DFT results

- Ag1 B1 Hg2 S4 [Pmn21]: r2SCAN mean phonon frequency (Ag) 66 cm-1, mean phonon frequency (Hg) 56 cm-1, mean phonon frequency (B) 549 cm-1, mean phonon frequency (S) 267 cm-1
- Cu1 Pt1 S4 [C2/c]: r2SCAN+rVV10 mean phonon frequency (Cu) 153 cm-1, mean phonon frequency (Pt) 121 cm-1, mean phonon frequency (S) 282 cm-1
- Tb3SbO7 [Cmcm]: r2SCAN mean phonon frequency (Tb) 134 cm-1, mean phonon frequency (Sb) 251 cm-1, mean phonon frequency (O) 431 cm-1
- Cu1 In1 Se2 [I-42m]: r2SCAN+rVV10 mean phonon frequency (Cu) 131 cm-1, mean phonon frequency (In) 118 cm-1, mean phonon frequency (Se) 149 cm-1